{"compound": "amorphous indium gallium oxide with an atomic In:Ga ratio of 1:5", "system": "O atom (bonded to 3 Ga; 3.68 Å from the defect) at interstitial H (charge -1; as a hydroxyl; nearest metals Ga at 2.3 Å, Ga at 2.6 Å, In at 2.7 Å, Ga at 2.8 Å and Ga at 3.1 Å)", "method": "LAK on r2SCAN geometries", "remark": "such values missed their lab check; a learned potential made the glass; metals trap two of the electrons, and in HSE06 such forms are almost never as stable as charge +1", "quadrupole coupling C_Q of ¹⁷O [MHz]": 4.84}
{"compound": "amorphous InGaZnO4 of low density (5.24 g/cm³)", "system": "O atom (bonded to 2 Ga and 1 Zn; 2.79 Å from the defect) at an O vacancy with one H 2.5 Å away (charge -1; as H on metal; the missing O was bonded to 1 In and 2 Zn; the metals nearest to the vacant site are Zn at 1.2 Å, In at 1.9 Å, Zn at 2.8 Å, Ga at 3.1 Å and Ga at 3.4 Å)", "method": "HSE06 on r2SCAN geometries", "remark": "such values missed their lab check; a learned potential made the glass; metals trap two of the electrons, and in HSE06 such forms are almost never as stable as charge +1; the sign means little, as η is near 1", "quadrupole coupling C_Q of ¹⁷O [MHz]": 3.84}
{"compound": "a-InGaZnO (In:Ga:Zn = 3:2:1)", "system": "O atom (bonded to 3 In; 3.25 Å from the defect) at interstitial H (charge +1; as a hydroxyl; nearest metals Ga at 2.5 Å, In at 2.6 Å, In at 2.8 Å, In at 3.1 Å and In at 3.3 Å)", "method": "HSE06 on r2SCAN geometries", "remark": "such values missed their lab check; a learned potential made the glass", "quadrupole coupling C_Q of ¹⁷O [MHz]": 6.06}
{"compound": "amorphous gallium zinc oxide with an atomic Ga:Zn ratio of 5:1", "system": "O atom (bonded to 3 Ga; 2.96 Å from the defect) at an O vacancy (charge +2; the missing O was bonded to 3 Ga and 1 Zn; nearest metals Ga at 1.9 Å, Ga at 2.3 Å, Zn at 2.5 Å, Ga at 2.8 Å and Ga at 3.0 Å)", "method": "HSE06 on r2SCAN geometries", "remark": "such values missed their lab check; a learned potential made the glass; includes a lasting rearrangement of the glass", "quadrupole coupling C_Q of ¹⁷O [MHz]": 6.12}
{"compound": "amorphous gallium zinc oxide with an atomic Ga:Zn ratio of 1:5", "system": "O atom (bonded to 2 Ga and 1 Zn; 2.70 Å from the defect) at an O vacancy holding one H (charge +1; as H on metal; the missing O was bonded to 2 Ga and 1 Zn; nearest metals Ga at 1.9 Å, Ga at 2.0 Å, Zn at 2.6 Å, Zn at 3.0 Å and Zn at 3.4 Å)", "method": "HSE06 on r2SCAN geometries", "remark": "such values missed their lab check; a learned potential made the glass", "quadrupole coupling C_Q of ¹⁷O [MHz]": 5.22}
{"compound": "amorphous gallium zinc oxide with an atomic Ga:Zn ratio of 2:1", "system": "O atom (bonded to 1 Ga and 2 Zn; 3.21 Å from the defect) at an O vacancy with one H 3.5 Å away (charge -1; as H on metal; the missing O was bonded to 2 Ga and 1 Zn; the metals nearest to the vacant site are Ga at 1.3 Å, Ga at 1.8 Å, Zn at 2.1 Å, Ga at 3.2 Å and Ga at 3.5 Å)", "method": "HSE06 on r2SCAN geometries", "remark": "such values missed their lab check; a learned potential made the glass; metals trap two of the electrons", "quadrupole coupling C_Q of ¹⁷O [MHz]": 5.23}
{"compound": "amorphous indium zinc oxide with an atomic In:Zn ratio of 1:5", "system": "O atom (bonded to 4 Zn; 3.71 Å from the defect) at interstitial H (charge -1; as a hydroxyl; nearest metals Zn at 2.2 Å, Zn at 2.3 Å, Zn at 2.4 Å, Zn at 2.4 Å and Zn at 2.5 Å)", "method": "LAK on r2SCAN geometries", "remark": "such values missed their lab check; a learned potential made the glass; metals trap two of the electrons, and in HSE06 such forms are almost never as stable as charge +1; includes a lasting rearrangement of the glass", "quadrupole coupling C_Q of ¹⁷O [MHz]": 1.78}
{"compound": "a-InGaZnO (In:Ga:Zn = 3:1:1)", "system": "O atom (bonded to 2 In and 1 Zn; 3.45 Å from the defect) at an O vacancy (charge 0; the missing O was bonded to 2 In and 2 Zn; nearest metals Zn at 1.6 Å, Zn at 1.8 Å, In at 1.8 Å, In at 2.5 Å and Zn at 3.7 Å)", "method": "HSE06 on r2SCAN geometries", "remark": "such values missed their lab check; a learned potential made the glass", "quadrupole coupling C_Q of ¹⁷O [MHz]": 4.65}
{"compound": "amorphous indium gallium oxide with an atomic In:Ga ratio of 3:1", "system": "O atom (bonded to 2 In and 1 Ga; 3.74 Å from the defect) at an O vacancy holding one H (charge +1; as H on metal; the missing O was bonded to 2 In and 2 Ga; nearest metals Ga at 1.9 Å, In at 2.3 Å, Ga at 2.4 Å, In at 2.5 Å and Ga at 3.4 Å)", "method": "HSE06 on r2SCAN geometries", "remark": "such values missed their lab check; a learned potential made the glass; the structure isn't a minimum in HSE06; includes a lasting rearrangement of the glass", "quadrupole coupling C_Q of ¹⁷O [MHz]": 5.70}
{"compound": "amorphous indium gallium oxide with an atomic In:Ga ratio of 2:1", "system": "O atom (bonded to 3 In and 1 Ga; 3.90 Å from the defect) at interstitial H (charge -1; as a hydroxyl; nearest metals In at 2.4 Å, In at 2.5 Å, In at 2.5 Å, In at 2.6 Å and Ga at 3.0 Å)", "method": "r²SCAN", "remark": "such values missed their lab check; a learned potential made the glass; metals trap two of the electrons, and in HSE06 such forms are almost never as stable as charge +1; includes a lasting rearrangement of the glass", "quadrupole coupling C_Q of ¹⁷O [MHz]": -1.81, "field-gradient asymmetry η": 0.87}
{"compound": "a-InGaZnO (In:Ga:Zn = 5:1:3)", "system": "O atom (bonded to 3 In and 1 Ga at 1.86 to 2.39 Å), undefected host, quenched structure no. 6", "method": "HSE06 on r2SCAN geometries", "remark": "such values missed their lab check; a learned potential made the glass", "quadrupole coupling C_Q of ¹⁷O [MHz]": 4.67}
{"compound": "amorphous indium gallium oxide with an atomic In:Ga ratio of 1:2", "system": "O atom (bonded to 2 In and 1 Ga; 3.53 Å from the defect) at an O vacancy (charge +2; the missing O was bonded to 1 In and 2 Ga; nearest metals Ga at 2.4 Å, In at 2.5 Å, Ga at 2.5 Å, In at 3.1 Å and Ga at 3.6 Å)", "method": "HSE06 on r2SCAN geometries", "remark": "such values missed their lab check; a learned potential made the glass; includes a lasting rearrangement of the glass", "quadrupole coupling C_Q of ¹⁷O [MHz]": 5.63}
{"compound": "a-InGaZnO (In:Ga:Zn = 1:4:1)", "system": "O atom (bonded to 3 Ga; 3.79 Å from the defect) at interstitial H (charge +1; as a hydroxyl; nearest metals Ga at 2.4 Å, Ga at 2.4 Å, Ga at 2.7 Å, In at 3.1 Å and Ga at 3.1 Å)", "method": "r²SCAN", "remark": "such values missed their lab check; a learned potential made the glass", "quadrupole coupling C_Q of ¹⁷O [MHz]": 3.70, "field-gradient asymmetry η": 0.14}
{"compound": "amorphous In-Zn oxide (In:Zn = 5:1)", "system": "O atom (bonded to 3 In and 1 Zn; 3.11 Å from the defect) at an O vacancy holding two H (charge +2; as one H on metal and a hydroxyl; the missing O was bonded to 3 In; nearest metals In at 1.9 Å, In at 2.2 Å, In at 2.7 Å, In at 3.1 Å and In at 3.3 Å)", "method": "r²SCAN", "remark": "such values missed their lab check; a learned potential made the glass", "quadrupole coupling C_Q of ¹⁷O [MHz]": 2.21, "field-gradient asymmetry η": 0.41}
{"compound": "a-InGaZnO (In:Ga:Zn = 10:1:1)", "system": "O atom (bonded to 4 In; 2.80 Å from the defect) at an O vacancy holding two H (charge 0; as two H on metals; the missing O was bonded to 2 In and 1 Ga; nearest metals In at 1.8 Å, In at 2.1 Å, Ga at 2.9 Å, In at 3.2 Å and In at 3.5 Å)", "method": "HSE06 on r2SCAN geometries", "remark": "such values missed their lab check; a learned potential made the glass", "quadrupole coupling C_Q of ¹⁷O [MHz]": 3.45}
{"compound": "a-InGaZnO (In:Ga:Zn = 2:1:1)", "system": "O atom (bonded to 1 In and 2 Ga; 2.80 Å from the defect) at an O vacancy with one H 3.1 Å away (charge -1; as H on metal; the missing O was bonded to 1 Ga and 2 Zn; the metals nearest to the vacant site are Zn at 1.6 Å, Ga at 1.6 Å, Zn at 2.2 Å, Zn at 2.6 Å and In at 3.3 Å)", "method": "r²SCAN", "remark": "such values missed their lab check; a learned potential made the glass; the structure isn't a minimum in HSE06; it may ionize in a larger cell; metals trap two of the electrons, and in HSE06 such forms are almost never as stable as charge +1", "quadrupole coupling C_Q of ¹⁷O [MHz]": 5.28, "field-gradient asymmetry η": 0.18}